r²SCAN gives the Σ3 (55-7)/(-1-13)[1-10] asymmetric tilt grain boundary in fcc Ag (remark: not checked against measurements) a Griffith work of fracture of the perfect crystal on the boundary planes of 2.07 J m⁻². r²SCAN gives [12̄10]-tilt (202̄3) symmetric grain boundary in hexagonal close-packed zirconium (remark: not checked against measurements) a Griffith work of fracture of the perfect crystal on the boundary planes of 3.54 J m⁻². r²SCAN gives the Σ65 (970)[001] symmetric tilt grain boundary in bcc Ta (remark: not checked against measurements) a Griffith work of fracture of the perfect crystal on the boundary planes of 5.32 J m⁻².